Simulation summary

rhombohedral BaH2S2 [R-3m, rhombohedral]
functional: r2SCAN
formation energy: -1.04 eV per atom

Lu2MgPo4 [P2/m]
functional: r²SCAN+rVV10
formation energy: -1.03 eV per atom

rhombohedral PbHfO3 [R3m, rhombohedral]
functional: r2SCAN
formation energy: -2.80 eV per atom

orthorhombic ThMoB4 [Cmmm, orthorhombic]
functional: r2SCAN
formation energy: -0.60 eV per atom